When LaYZn₂As₂O₂ (P4mm, No. 99) is calculated with DFT-r2SCAN, the powder SHG coefficient is 2.93 pm/V, the maximum second-order NLO coefficient d for co-polarized fundamental and SH waves is 3.93 pm/V and the Miller coefficient is 0.006 pm/V. When CaZn₃F₈ (Cm, No. 8) is calculated with DFT-r2SCAN, the powder SHG coefficient is 0.15 pm/V, the maximum second-order NLO coefficient d for co-polarized fundamental and SH waves is 0.22 pm/V and the Miller coefficient is 0.078 pm/V. We ran DFT-r2SCAN on CaZnO2 (Pna21) and found that its powder SHG coefficient is 1.89 pm/V, its maximum second-order NLO coefficient d for co-polarized fundamental and SH waves is 3.99 pm/V and its Miller coefficient is 0.115 pm/V. We ran DFT-r2SCAN on ordered Ga₀.₅Al₀.₅P (R3m, No. 160) and found that its powder SHG coefficient is 23.9 pm/V, its maximum second-order NLO coefficient d for co-polarized fundamental and SH waves is 34.1 pm/V and its Miller coefficient is 0.061 pm/V. We ran DFT-r2SCAN on wurtzite-derived cadmium germanium nitride and found that its powder SHG coefficient is 3.21 pm/V, its maximum second-order NLO coefficient d for co-polarized fundamental and SH waves is 4.99 pm/V and its Miller coefficient is 0.024 pm/V. When CuAu-ordered Ga2AsP (P-4m2) is calculated with DFT-r2SCAN, the powder SHG coefficient is 54.7 pm/V, the maximum second-order NLO coefficient d for co-polarized fundamental and SH waves is 74.7 pm/V and the Miller coefficient is 0.068 pm/V. When Al3AsSe3 (Cm) is calculated with DFT-r2SCAN, the powder SHG coefficient is 11.6 pm/V, the maximum second-order NLO coefficient d for co-polarized fundamental and SH waves is 20.1 pm/V and the Miller coefficient is 0.089 pm/V. When LaSiO₃F (P-62c, No. 190) is calculated with DFT-r2SCAN, the powder SHG coefficient is 0.84 pm/V, the maximum second-order NLO coefficient d for co-polarized fundamental and SH waves is 1.22 pm/V and the Miller coefficient is 0.089 pm/V. We ran DFT-r2SCAN on In₃(PO₄)₂ (I-43d, No. 220) and found that its powder SHG coefficient is 1.77 pm/V, its maximum second-order NLO coefficient d for co-polarized fundamental and SH waves is 2.42 pm/V, its refr. index is 1.931 and its Miller coefficient is 0.087 pm/V. We ran DFT-r2SCAN on In2TeO6 (P321) and found that its powder SHG coefficient is 0.19 pm/V, its maximum second-order NLO coefficient d for co-polarized fundamental and SH waves is 0.27 pm/V and its Miller coefficient is 0.007 pm/V. When SrGe₆N₈ (Imm2, No. 44) is calculated with DFT-r2SCAN, the powder SHG coefficient is 3.70 pm/V, the maximum second-order NLO coefficient d for co-polarized fundamental and SH waves is 8.38 pm/V and the Miller coefficient is 0.057 pm/V. When Ca₃Al₃SbSi₂O₁₄ (P321, No. 150) is calculated with DFT-r2SCAN, the powder SHG coefficient is 0.65 pm/V, the maximum second-order NLO coefficient d for co-polarized fundamental and SH waves is 0.93 pm/V and the Miller coefficient is 0.086 pm/V.